a single Cu adatom on W(110) with Cr in a quarter of its top layer was studied in RPBE (remark: the same calculation in r2SCAN+rVV10 missed its lab check on metal adatoms; the slab's magnetism may be an artefact; the added element's arrangement is assumed), where its adatom binding energy relative to the free atom (negative = bound) equals -3.151 eV.
Al(CH$_{3}$)$_{3}$(ads) on θ-CuAl$_{2}$(001) (Al-term., 5.5 Cl/nm² preadsorbed) (1.46 nm² surface supercell) was studied in rev-vdW-DF2 (remark: this method missed its lab check on clean surfaces; the surface itself rearranges; the layer rearranges into a higher form than its reference, and a lower one may exist; it binds differently on the clean surface), where its change in adsorption energy relative to the clean surface (positive = weaker binding) equals 0.12 eV.
the reaction CH3CCH* → CH3CC* + H* on Al-terminated Al3Ti(110) was studied in optB88-vdW//rev-vdW-DF2 (remark: the same calculation in rev-vdW-DF2 missed its lab check), where its forward activation barrier from the adsorbed reactant equals 0.96 eV and its transition-state energy referenced to the vapour-phase reactant equals -1.07 eV.
Within DFT (r2SCAN), an O atom (bonded to 2 Ga and 1 Zn; to 2 Ga and 2 Zn without the defect; 3.30 Å from the defect) at an O vacancy holding one H (charge -1; as H on metal; the missing O was bonded to 3 Ga and 1 Zn; nearest metals Ga at 2.0 Å, Ga at 2.2 Å, Ga at 2.4 Å, Zn at 2.4 Å and Ga at 3.0 Å) in amorphous In-Ga-Zn-O (In:Ga:Zn = 1:3:2) (remark: such values missed their lab check; a learned potential made the glass; it may ionize in a larger cell; metals trap two of the electrons, and in HSE06 such forms are almost never as stable as charge +1; includes a lasting rearrangement of the glass) is found to have a C_Q(¹⁷O) of -3.82 MHz and an electric field gradient asymmetry parameter of 0.61.
interstitial H near the interface of Si$_{3}$N$_{4}$ on the polar faces of Al$_{0.25}$Ga$_{0.75}$N (1.7 Å into the amorphous Si3N4 from interface 1, the metal face, (0001), of Al0.25Ga0.75N against Si3N4, bonded to 1 N at charge +1, bonded to 1 Ga at charge -1) was studied in DFT (r2SCAN) (remark: one site in one model; the defect moves or rebonds away from this site; the H stays a proton, with its electrons on the stack's own atoms; the same calculation in HSE06 missed its lab check), where its spacing of the (q/q−1) and (q+1/q) charge transition levels, U_eff = ε(q/q−1) − ε(q+1/q), at q = 0 equals -0.84 eV.
the alpha-PbO$_{2}$-type polymorph of TiO$_{2}$ with 1 boron and 1 tantalum co-substituted for titanium in every 8 formula units (lowest-energy configuration found, zero stress, space group P1) was studied in r²SCAN+rVV10 (remark: not checked against measurements; the α-PbO2-type cell's phonons weren't tested), where its smallest unit-cell parameter equals 4.620 Å, its intermediate lattice parameter equals 4.871 Å, its lattice constant along the longest crystallographic axis equals 5.513 Å, its cell volume divided by the number of formula units equals 31.01 Å3 and its maximum displacement from an ideal lattice site equals 1.15 Å.
Within ωB97M-V//r²SCAN+rVV10, the reaction O-H* + O-SiPh(OMe)2* → (O)2SiPh(OMe)* + MeOH (later ligand exchange; following O-H* + SiPh(OMe)3 → O-SiPh(OMe)2* + MeOH; the grafted Si is bonded to one O of the surface) on OH-covered a-SiO$_{2}$ with 4.1 OH nm⁻² (surface cell area 1.45 nm²) (remark: r2SCAN+rVV10 missed its lab check on barriers; a lower path may exist; may be largely strain; one patch of a glass that a learned potential made) is found to have a ΔE‡ of 1.88 eV and an activation energy of the reverse reaction starting from the adsorbed products of 0.88 eV.
A Nb substitutional on Al (NbAl) in zinc-blende AlAs [F$\bar{4}$3m] was studied in r²SCAN with HSE06 band edges (remark: such peaks were too low in GaN), where its luminescence peak if a centre of charge +1 captures an electron radiatively equals 1.15 eV.
SrNi2Ge2 [I4/mmm] (r2SCAN structure) was studied in PBEsol + Boltzmann transport with a constant mean free path (remark: not checked against measurements), where its transverse orbital magnetoresistance Δρ/ρ at Bλ = 100 T nm (averaged over three axes) equals 1.4 %, its transverse orbital magnetoresistance Δρ/ρ at Bλ = 1000 T nm (averaged over three axes) equals 34 %, its longitudinal orbital MR ratio [ρ(B) − ρ(0)]/ρ(0) at Bℓ = 100 T nm, three-axis mean equals 0.83 % and its longitudinal orbital MR ratio [ρ(B) − ρ(0)]/ρ(0) at Bℓ = 1000 T nm, three-axis mean equals 15 %.
a freestanding (001)-oriented HfO$_{2}$ thin film 6 cation layers thick, cut from the ferroelectric orthorhombic Pca2_1 phase (polarization along c, 1 Cl⁻ adsorbed on the positive surface and 1 H⁺ on the negative surface per 26 Å² cell) was studied in PBEsol on r²SCAN+rVV10 geometries (remark: not checked against measurements; sensitive to the arrangement of H), where its difference in vacuum energy level, positively poled face minus negatively poled face equals 0.39 eV.
Within rev-vdW-DF2//r²SCAN+rVV10, a neutral C atom on Si's site in Cl-terminated Si(110) (surface cell area 1.25 nm²) (remark: r2SCAN+rVV10 missed its lab check; includes the strain of a crowded layer) is found to have a segregation energy from the 6th layer to the outermost layer, negative when segregation is favoured of -0.13 eV, an energy change on moving the atom from the sixth layer to the second layer of -0.69 eV, an E(layer 3) − E(layer 6) of -0.22 eV and a fourth-layer segregation energy, referenced to the sixth layer, negative if favourable of -0.09 eV.
the gas-phase electron-impact dissociative ionization e + SiHFBr → SiHF⁺ + Br + 2e was studied in ωB97M-V//ωB97X-D3(BJ) (remark: not checked against measurements), where its minimum energy thermochemically required for the reaction at 0 K equals 11.93 eV.
Within HSE06-D3(BJ) on r²SCAN+rVV10 geometries, one HF molecule on free-standing monolayer h-BN with a divacancy (in its physisorption well) (remark: the molecule can also react with the sheet) is found to have a theoretical HOMO–LUMO gap at the Γ point in a periodic sheet of 70 atoms of 2.88 eV.
The F-O pair (F$_{i}$–O$_{i}$) in diamond cubic Si [Fd$\bar{3}$m] (lowest-energy configuration for each charge state) was studied in DD-r²SCAN, where its (+1/-1) CTL above the VBM equals 0.69 eV, its pressure coefficient of the (+1/-1) transition level relative to the valence band maximum equals -21 meV/GPa and its pressure dependence of the (+1/-1) level depth below E$_{C}$, d(E$_{C}$ − E$_{T}$)/dP equals 4 meV/GPa.
Within r²SCAN+rVV10, the reaction 2 Sb (top layer) → Sb2(g) + a dimer vacancy (desorption of a group V dimer) at the two atoms of one dimer (bare Sb and bare Sb) on clean Si(001)-2×1, strained by −3.0% in its plane, with its top layer of Sb (surface cell area 2.22 nm²) is found to have a zero-point energy difference between transition state and initial state of -0.08 eV.
the dissociative attachment process e + GeFI$_{2}$ → I⁻ + GeFI in the gas phase was studied in CCSD(T)//ωB97X-D3(BJ) (remark: not checked against measurements), where its minimum energy thermochemically required for the reaction at 0 K equals -2.17 eV.
Within LAK on r²SCAN geometries, a Ga atom (neighbours O at 1.87, 1.88, 1.88 and 1.88 Å; H at 1.92 Å; nearest metal Zn at 3.02 Å; 1.92 Å from the defect) at interstitial H (charge 0; as H on metal; nearest metals Zn at 1.7 Å, Ga at 1.9 Å, In at 2.9 Å, Ga at 3.1 Å and In at 3.1 Å) in amorphous In-Ga-Zn-O (In:Ga:Zn = 2:2:1) (remark: a learned potential made the glass; the structure isn't a minimum in HSE06; the isotropic part lacks core polarization; this form is never the stable one in HSE06) is found to have a ⁶⁹Ga Fermi-contact hyperfine constant of -90.0 MHz, a gallium-69 principal hyperfine value of least magnitude of -77.0 MHz, an intermediate-magnitude principal value of the ⁶⁹Ga hyperfine tensor of -95.0 MHz and a gallium-69 principal hyperfine parameter A of largest magnitude of -98.0 MHz.
Within LAK on r²SCAN geometries, a Zn atom (bonded to 4 O; 2.90 Å from the defect) at an O vacancy (charge +2; the missing O was bonded to 1 In and 2 Ga; nearest metals In at 2.3 Å, Ga at 2.5 Å, Zn at 2.9 Å, Ga at 3.1 Å and Ga at 3.5 Å) in amorphous InGaZnO4 of low density (5.53 g/cm³) (remark: such values missed their lab check; a learned potential made the glass) is found to have a ⁶⁷Zn NQCC (C_Q) of -11.0 MHz.
Within DD-PBE0 on HSE06 geometries, a vacancy of Ge next to a vacancy of Ge in diamond-cubic Ge [Fd-3m] (at the measured lattice, charge -2, spin 1, about C2h symmetry, nucleus: Ge with 4 Ge at 2.45 to 2.46 Å, 6.19 Å from the atom with the most spin, mean of 4 alike) (remark: the ground state is unsure; probably depends on the cell's size; the isotropic part lacks core polarization) is found to have an a$_{iso}$(⁷³Ge) of -4.20 MHz and a ⁷³Ge dipolar hyperfine constant T (A∥ = a$_{iso}$ + 2T) of -0.31 MHz.
Within ωB97M-V/SMD//B3LYP-D4, aqueous Ge(OH)2F-SiH3 (before any attack on the bond shown by the dash) is found to have a Ge–Si(leaving group) Wiberg bond index of 0.90, a charge of the central Ge in Knizia's intrinsic atomic orbital scheme of 1.39 e, a leaving Si atom charge (IAO) of 0.44 e, an orbital energy of the HOMO of -10.649 eV and a LUMO energy (may be a diffuse state) of 0.698 eV.
Ta at the coincidence interface of Ru(0001) with Ta-terminated WC-type TaN(0001) (most stable site, one solute atom per 1.01 nm², matched at 16:13 surface cells, rotated by 13.9°, TaN strained by 2.2% and 2.2%) was studied in DFT (r2SCAN) (remark: an idealized interface, with no sites tried inside the TaN), where its nearest Ru neighbour distance from the Ta solute equals 2.62 Å, its Bader charge of the Ta solute equals 1.41 e, its Hirshfeld magnetic moment on the Ta solute atom equals 0.00 μ_B and its tantalum solute atomic volume from Voronoi analysis equals 14.2 Å3.
Within optB88-vdW//rev-vdW-DF2, the Ir(CF$_{3}$C(O)CC(CF$_{3}$)O) surface species on the (211) facet of Ir (remark: the same calculation in rev-vdW-DF2 missed its lab check) is found to have a formation energy (reference states: Ir(s), H$_{2}$O(g), CH$_{4}$(g), HF(g), H$_{2}$(g)) of 8.42 eV.
N replacing O in the Mo(110) / a-Al$_{2}$O$_{3}$ / Mo(110) stack with 6.2 O atoms per nm² in excess (1.0 angstrom from the electrode's outer atomic plane at interface no. 1, bonding partners 1 Al and 3 Mo, 8.9×10¹³ per square centimetre) was studied in LAK (remark: one site in one model; the defect moves or rebonds away from this site), where its number of electrons transferred from the defect to the electrode (Bader) equals -0.20 and its QTAIM atomic charge of N equals -1.66 e.
Within one-shot HSE06 on r²SCAN+rVV10 orbitals and geometries, a freestanding (10$\bar{1}$0)-oriented film of wurtzite GaN (P63mc, 6 cation layers thick) (biaxially strained by -2%, no adsorbates) (remark: this method missed its lab check; the k-mesh can miss a band edge) is found to have a bulk-referenced ionization potential (average of the two surfaces) of 6.57 eV.
An Y substitutional on Al (YAl) in alpha-Al$_{2}$O$_{3}$ [R$\bar{3}$c] (net charge 0 e) was studied in DFT (r2SCAN), where its mean Bader charge on 3 O atoms at 2.1 Å from the defect centre equals -1.60 e, its mean Bader charge on 3 O atoms at 2.3 Å from the defect centre equals -1.63 e, its mean Bader charge on 4 Al atoms at 2.9 Å from the defect centre equals 2.51 e, its mean Bader charge on 5 O atoms at 3.1 Å from the defect centre equals -1.68 e and its mean Bader charge on 2 O atoms at 4.2 Å from the defect centre equals -1.67 e.
Within r²SCAN on r²SCAN+rVV10 geometries, the reaction P-O + H2O → P-OH + H-O of one molecule with one P-O bond in P-doped silica glass (PSG, atomic P/Si = 1/8, Si$_{32}$P$_{4}$O$_{74}$ supercell) (lowest obtained in a survey of bonds of the same type) (remark: barely checked against measurements; the glass is a bond-switching model; probably about 0.2 eV too low, to judge by coupled cluster on molecules; a higher saddle may lie on the way; the H passes by way of another atom) is found to have a transition state energy E$_{TS}$ (referenced to the free gas and pristine glass) of 0.90 eV.
substitutional Sb on Si sites at the (111) twin boundary of MnP-type NiSi (one solute per 1.14 nm² of boundary area) was studied in DFT (r2SCAN) (remark: not checked against measurements), where its solute segregation energy to the energetically preferred site from a substitutional site in bulk NiSi (negative if bound) equals -0.52 eV.
The reaction HfCp(NMe2)3 → Hf(C5H5)(NMe2)2* + NMe2* (HfCp(NMe2)3 = (cyclopentadienyl)tris(dimethylamido)hafnium) at a full inhibitor layer of HCOOH (bound by HCOOH → CHO2* + ½ H2; 7.6 per nm²) on bare Ru(0001) (1.57 nm² cell) was studied in optB88-vdW//r²SCAN+rVV10 (remark: not checked against measurements; a structure isn't fully relaxed; from a constrained structure, not a true saddle; its electronic state is in doubt; the inhibitors move aside, over an unknown barrier), where its saddle-point energy relative to the isolated reactants equals 4.10 eV, its E$_{TS}$ − E$_{IS}$, with the adsorbed state as initial state (IS) equals 5.32 eV and its ΔE$_{TS}$ = E$_{TS}$(with inhibitor) − E$_{TS}$(without inhibitor), best site on each surface equals 5.81 eV.
Within scalar-relativistic ωB97M-V, an isolated neutral Ag–Te atom pair (vs. E$_{cm}$, classical scattering on the repulsive part of V(r), lowest state found) (remark: not checked against measurements) is found to have a diffusion cross-section Q⁽¹⁾ at E = 100 eV of 5.39 Å², a diffusion cross-section Q⁽¹⁾ at E = 300 eV of 3.56 Å², a diffusion cross-section Q⁽¹⁾ at E = 1000 eV of 2.01 Å² and a diffusion cross-section Q⁽¹⁾ at E = 3000 eV of 1.09 Å².
Within DFT (r2SCAN), an oxygen divacancy (VO–VO) in wurtzite ZnO [P6$_{3}$mc] (lowest-energy configuration for each charge state) (remark: the pair may not be bound; its two charges lie on unlike sites or axes; not checked against measurements) is found to have a (+2/0) CTL above the VBM of 0.85 eV, a pressure coefficient of the (+2/0) transition level relative to the valence band maximum of -72 meV/GPa and a pressure dependence of the (+2/0) level depth below E$_{C}$, d(E$_{C}$ − E$_{T}$)/dP of 82 meV/GPa.
Within LDA on PBEsol geometries, randomly distributed H interstitials in AlRh [Pm$\bar{3}$m] (concentration of 2.8 per 100 host sites) is found to have a Fermi-level DOS per atom of 0.35 states/(eV atom).
Within r²SCAN+rVV10//rev-vdW-DF2, the reaction Ta(CH3)* → Ta* + CH3* on N-terminated ε-TaN(10-11) (remark: the same calculation in rev-vdW-DF2 missed its lab check) is found to have a forward activation barrier from the adsorbed reactant of 1.11 eV.